Calculated properties

tetragonal Rb2ZnSnTe4 in I-42m, uniaxial [001] strain of -1.5%, laterally clamped
functional: sX-LDA
electron band mass: 0.34 mₑ

orthorhombic RhPd3 in Pmmn, cell parameters taken from RhNi3
functional: PBEsol
compression modulus: 665 GPa

Hg4SrAs2 in R-3m, -2.4% uniaxial strain along [11-20], other dimensions held
functional: r²SCAN
DOS within ~0.2 eV of E_F: 0.285 states/eV per atom
uniaxial stress (+ tensile, − compressive): -1.633 GPa

monoclinic Hf2Nb3Te4 in Cm
functional: r²SCAN
d_min(Nb–first shell): 2.845 Å
largest Nb–ligand distance in the first coordination shell: 3.068 Å

orthorhombic WMo2Pt in Amm2
functional: HSE06
calculated bandgap energy: 0.0 eV

Ca3SrNb2O9 in P-3m1
functional: r²SCAN
electron band mass: 0.74 mₑ

monoclinic Sr3MoO6 in C2/m
functional: PBEsol
calculated direct gap E_g,dir: 2.443 eV

monoclinic Mn5B2 in C2/c
functional: HSE06
remark: doubtful
E_f: 0.1 eV/atom

rhombohedral RbIn2TiCl6 in R3
functional: WC
net spin moment: 0.1 μB per atom

hexagonal Hf4MgC2As in P-6m2, uniaxially strained by -0.8% along [0001]
functional: r²SCAN
mean strain normal to the load axis: 0.180 %

orthorhombic ZrNiSi3 in Cmmm
functional: r²SCAN
E_f: -0.6 eV/atom

tetragonal VMn2Ge in P4/mmm, ε_biax = -2.4% in the (100) plane
functional: LDA+SOC
DOS within ~0.2 eV of E_F: 0.906 states/eV per atom
highest spin moment of any atom: 0.487 μB
largest orbital moment magnitude on any atom: 0.009 μB

Hf3Ir5 in Pbam
functional: PBEsol
remark: doubtful: the average over energy may be far from the value at the Fermi level itself, and can even change the other way
DOS within ~0.4 eV of E_F: 0.427 states/eV per atom

orthorhombic CaCuO2 in Pmmn
functional: optB88-vdW
remark: doubtful: it relaxed to a cell whose proportions differ from the given one's by over 8%
E_f: -2.0 eV/atom

FeZn2 in Pnma
functional: PBEsol
mean atomic volume: 13 A^3/atom

orthorhombic TiCr2NbO8 in C222, external pressure of 3 GPa
functional: r²SCAN
largest O–ligand distance in the first coordination shell: 2.001 Å
relative volume change: -1.529 %